* initially bare NbN(100) after substitution of 7.7 N/nm² by O, 0.78 nm² slab cell: r²SCAN+rVV10 (remark: a rebuilt layer, which a real surface needn't reach; from a provisional projection) average Nb-N back-bond ICOHP before surface modification (bonds that stay intact, surface Nb that receives 1 added O) -3.29 eV, average Nb-N back-bond ICOHP after surface modification (unbroken bonds, surface Nb with 1 added O) -3.41 eV